Within HSE06, F17Ge2Lu3 (P-1) is found to have a calculated band gap of 7.7 eV.